Sc2CS in R3m, biaxially strained by +2% in the (0001) plane, cell otherwise fixed by vdW-DF => energy difference ΔE with respect to the unstrained lattice 10.79 meV per atom, avg. in-plane stress (+ = tension) 5.420 GPa
VLiCdO4 in Cmcm, 5 GPa by HSE06+BSE => lowest direct exciton binding energy 1.033 eV, lowest bright exciton energy 3.764 eV, 589 nm refractive index with excitonic contributions included 2.108
Na2Te in P4/nmm by PBEsol on HSE06 bands + spin-orbit coupling => directionally averaged electron mobility at 300 K 110.8 cm²/Vs, electron mobility in the ab plane at 300 K 105.5 cm²/Vs, electron mobility along the c axis at 300 K 121.5 cm²/Vs
Ga2CaAs2O7 in R32 by GW (G0W0 from r2SCAN) => theoretical bandgap energy 6.33 eV